Simulation summary

r2SCAN gives LiFeP (P4/nmm) a R(450 nm) of 45 %, a R(550 nm) of 45 %, a R(633 nm) of 44 % and a R(650 nm) of 45 %. r2SCAN gives Pd₅Ni₂La₄ (P2/m) a R(450 nm) of 47 %, a R(550 nm) of 47 %, a R(633 nm) of 49 % and a R(650 nm) of 49 %. r2SCAN predicts that Sn₂Zr₂Hf₃ (C2/m) has a R(450 nm) of 47 %, a R(550 nm) of 50 %, a R(633 nm) of 54 % and a R(650 nm) of 55 %. r2SCAN predicts that Ga₃Zn₂Cu₄ (C2/m) has a R(450 nm) of 62 %, a R(550 nm) of 66 %, a R(633 nm) of 68 % and a R(650 nm) of 69 %. r2SCAN predicts that SnMoV₂ (P4/mmm) has a R(450 nm) of 54 %, a R(550 nm) of 56 %, a R(633 nm) of 56 % and a R(650 nm) of 56 %. r2SCAN gives Pd₂SrSb₂ (P2₁/m) a R(450 nm) of 21 %, a R(550 nm) of 52 %, a R(633 nm) of 61 % and a R(650 nm) of 62 %. r²SCAN+rVV10 gives Ra₄PoI₅ (Immm) a R(450 nm) of 11 %, a R(550 nm) of 9 %, a R(633 nm) of 7 % and a R(650 nm) of 7 %. r2SCAN predicts that Al₆YLa₅ (Immm) has a R(450 nm) of 65 %, a R(550 nm) of 58 %, a R(633 nm) of 61 % and a R(650 nm) of 62 %.